Simulation summary

Calculations on N_O point defect close to the interface of amorphous Al$_2$O$_3$ on amorphous InGa$_3$Zn$_2$O$_8$ (1.2 Å from interface 1 in a-Al$_2$O$_3$, coordinated by 2 Al and 1 Ga) with HSE06 (remark: one site in one model; a metastable level; not converged with the cell's size; this method missed its lab check; includes rebonding) yield a vertical trap level E$_T$ − E$_V$(a-InGa$_3$Zn$_2$O$_8$) for charge +2 → +1 of 3.53 eV, a structural relaxation energy after vertical charging, q = +2 to q = +1 of 2.09 eV and a configuration-coordinate difference ΔQ between the +2 and +1 charge states of 7.0 amu^½ Å.